Computed values

| formula | space group | case | method | remark | result |
|---|---|---|---|---|---|
| A-lanthanum oxide | - | (0001) slab, 6.0 Å thick film | MACE-MPA-0+D3(BJ) (machine-learned potential) | - | specific surface energy 0.94 J m⁻² |
| RbAuBr₃ | No. 12 | (010) slab, 14.9 Å thick film | PBEsol+D3 | - | conduction band minimum below the vacuum level 5.43 eV |
| tetragonal perovskite barium titanate | - | neutral vacancy on the oxygen sublattice (V_O) (next to 1 Ti), 30-atom simulation cell, with respect to the elemental phases | GGA-PBEsol | - | ΔE_f 5.44 eV |
| SiGe₃O₈ | No. 143 | - | r2SCAN+rVV10 | - | directional harmonic mean hole mass ⟨1/m_h*⟩⁻¹ 2.401 mₑ |
| MgV2O6 | C2/m | neutral V vacancy, 27-atom cell | LDA+U | - | total magnetization of the cell 0.999 Bohr magnetons; highest spin magnetic moment among all atomic sites 0.746 Bohr magnetons |
| HfZrNbN3 | P3m1 | (11-20) surface, 9.6 Å film | r²SCAN | doubtful: it includes the strain energy of another functional's geometry | specific surface energy 2.53 J m⁻² |
| Mg₂SnSiN₄ | No. 82 | (100) slab, 9.4 Å thick film | HSE | - | calculated E_g 0.48 eV |
| C54-titanium disilicide | - | (010) slab, 6.2 Å thick film | DFT-LDA | - | density of states within about 0.2 eV of the Fermi energy 0.603 states/eV per atom |
| Sb8TeS11 | - | sheet | r²SCAN | doubtful | VBM depth below vacuum 5.26 eV |
| FeCoNi | No. 44 | (010) slab, 8.8 Å thick film | r²SCAN | - | magnetic moment 1.83 μ_B/atom |
| Ni2InSb | Pmn21 | (100) surface, 5.7 Å film | GGA-PBE | - | mean nearest-neighbour distance 2.539 Å; z_max − z_min of the slab's atomic positions 4.173 Å; separation of the closest pair of atoms 2.477 Å |
| AlIn₃Ga₂As₆ | No. 1 | - | GGA-PBEsol | - | mean Al–neighbor distance (4 nearest neighbors) 2.475 Å |
| ZnCr2O2Se2 | Cm | neutral Se vacancy (site 1 of 3), 28-atom cell, from the pure elements | WC | doubtful: it includes the strain energy of another functional's geometry | ΔE_f 2.72 eV |
| tetradymite-type Sb₂SeTe₂ | - | two-dimensional crystal, 1L | rSCAN | doubtful: it includes the strain energy of another functional's geometry | formation energy per atom -0.17 eV per atom |
| platinum | No. 225 | (001) slab, 9.9 Å thick film | GGA-PBE | - | density of states within about 0.2 eV of the Fermi energy 1.860 states/eV per atom |
| CsCl-type RhIn | No. 221 | (110) slab, 6.8 Å thick film | GGA-PBEsol | - | mean nearest-neighbour distance 2.712 Å; z_max − z_min of the slab's atomic positions 4.776 Å; separation of the closest pair of atoms 2.652 Å |